DFT results

Formula  Symmetry  System  Functional  Remark  Result
HgZn7Se8  Pm  Sb substituting for Se (site 3 of 8), 1 in 16  DFT (r2SCAN)  -  theoretical electronic gap between occupied and empty levels 0.000 eV
MgTiIrGa (110)  F-43m  15.3 Å thick film  DFT-LDA  doubtful: it includes the strain energy of another functional's geometry  surface formation energy 2.09 J/m2
SrCrF6  R-3m  -  PBEsol+DMFT  -  theoretical energy gap 0.80 eV
TaSnSSe3  Pm  -  rVV10  -  lowest zone-centre optic mode frequency (negative when imaginary) -28.37 cm-1
ZrAu3  Pmmn  -  DFT (r2SCAN)  -  density of electronic states g(E) within roughly 0.4 eV on either side of the Fermi level 0.439 states/eV per atom
Ir5In3  Cmmm  neutral Ir vacancy (site 1 of 3), 32-atom cell  HISS  -  density of electronic states g(E) within roughly 0.4 eV on either side of the Fermi level 0.418 states/eV per atom
Ta2AlC MAX phase  P63/mmc  Fe substituting for Al, 1 in 8  hybrid DFT (HSE06)  -  density of electronic states g(E) within roughly 0.4 eV on either side of the Fermi level 0.267 states/eV per atom; spin polarization near E_F -1.57 %; largest local spin magnetic moment μ_spin 3.368 μ_B
VMoIr6  P-6m2  Cu dopant on an Ir site (Cu_Ir) (site 2 of 2), doped with 16.7% copper  DFT (r2SCAN)  -  unit-cell parameter a 5.427 Å; unit cell dimension c 4.335 Å; average distance from the dopant site to its 12 nearest neighbors 2.684 Å; ΔV_atom/V_atom -1.617 %
Mg3CdZn3O7  Cm  neutral Mg vacancy (V_Mg) (site 1 of 3), calculated in a cell of 28 atoms  DFT (PBEsol)  doubtful: the run may have ended in a false, metastable or unconverged electronic or spin state  net spin magnetic moment per cell 2 μ_B
RbIn4I5  -  slab cut parallel to the (100) plane, t_film ≈ 11 Å, surface ∥ parent {310}_cubic, outermost In → Li  HSEsol  -  electron affinity 2.50 eV
Cu5Si2S7  P1  Ni dopant on a Cu site (Ni_Cu) (site 3 of 3), 1 out of 10  DFT (PBEsol)  -  density of electronic states g(E) within roughly 0.4 eV on either side of the Fermi level 0.411 states/eV per atom; spin polarization near E_F -12.71 %; net spin magnetic moment per cell 1.715 μ_B; largest local spin magnetic moment μ_spin 0.784 μ_B
Pb4SnSTe4  Cm  (010) surface, 4.6 Å film  DFT-LDA  doubtful: it includes the strain energy of another functional's geometry  surface formation energy 0.31 J/m2
CaIrFeGe2  I-4m2  (100) surface, 6.1 Å film  SOGGA  -  work function φ 4.05 eV
Au12AgZn3  P4/mmm  neutral native Au interstitial (Au_i), calculated in a cell of 32 atoms  AM05  doubtful  density of electronic states g(E) within roughly 0.4 eV on either side of the Fermi level 0.259 states/eV per atom
Ti2CuH2  I4/mmm  Ni dopant on a Cu site (Ni_Cu), 1 out of 5  AM05  -  density of electronic states g(E) within roughly 0.4 eV on either side of the Fermi level 0.778 states/eV per atom
AuSnAs  C2  -  MACE-MPA-0 (machine-learned potential)  -  cell volume per atom 26.4 Å3/atom
ZrPt2S6  C2/m  -  r2SCAN+D3(BJ)+SOC  -  reciprocal of the direction-averaged inverse hole effective mass 1.431 m₀
YSc4N5 (100)  I4/m  3.6 Å thick film  hybrid DFT (HSE06)  -  theoretical E_g^dir 1.895 eV
BaCaMgAu2  I-4m2  neutral Ca vacancy, 25-atom cell  DFT-LDA  -  density of electronic states g(E) within roughly 0.4 eV on either side of the Fermi level 0.578 states/eV per atom
Cu2HgGeSe3Te  Cm  -  vdW-DF3-opt2  -  density of electronic states g(E) within roughly 0.4 eV on either side of the Fermi level 0.158 states/eV per atom
Y4Co3Zn  Pmm2  neutral antisite Zn on the Co sublattice (Zn_Co) (site 2 of 3), 32-atom host supercell, chemical potentials taken from the elemental phases  DFT (PBEsol)  doubtful: it relaxed to a cell whose proportions differ from the given one's by over 8%  formation enthalpy -0.31 eV
Mg2ScAu4Al  R-3m  neutral Al vacancy (V_Al), 32-atom host supercell, chemical potentials taken from the elemental phases  DFT (r2SCAN)  -  formation enthalpy 1.28 eV
MgSc4Ir2Cu  R-3m  neutral antisite Cu on the Mg sublattice (Cu_Mg), 32-atom host supercell, chemical potentials taken from the elemental phases  r2SCAN+SOC  doubtful: it includes the strain energy of another functional's geometry  formation enthalpy -0.46 eV
TaNbSi  Fmmm  -  PET-MAD-S 1.6 (machine-learned potential)  -  cell volume per atom 16.2 Å3/atom
NbMo3Cu2Al6  P3m1  -  DFT (r2SCAN)  -  cell volume per atom 14.2 Å3/atom
Bi2Te3  Pnma  sheet, 2 layers  r2SCAN+D3(BJ)  doubtful  average electron effective mass 0.14 m₀
Sc13Ag13S2O24  P-1  far configuration  DFT (r2SCAN)  -  theoretical widest DOS gap near the Fermi level E_F 2.398 eV; theoretical electronic gap between occupied and empty levels 2.398 eV
SnSSe  R3m  neutral H in an interstitial position (H_i), 24-atom host supercell, chemical potentials taken from the elemental phases  DFT-LDA  -  formation enthalpy -0.07 eV
δ-AuSn  P63/mmc  -  SG4  -  density of electronic states g(E) within roughly 0.4 eV on either side of the Fermi level 0.340 states/eV per atom
In5Ga2P5As2  Cm  neutral As vacancy (V_As) (next to 3 Ga and 1 In), calculated in a cell of 42 atoms  DFT (r2SCAN)  -  average outward relaxation of the first-neighbor shell around the defect -0.153 Å; maximum change in position of a host atom 0.707 Å
TiNbV4  F-43m  -  LAK  -  density of electronic states g(E) within roughly 0.4 eV on either side of the Fermi level 1.740 states/eV per atom
ordered Cd0.5Hg0.5S0.25Se0.75  P3m1  neutral S vacancy (V_S), 32-atom host supercell, chemical potentials taken from the elemental phases  hybrid DFT (HSE06)  doubtful: it includes the strain energy of another functional's geometry  formation enthalpy 1.67 eV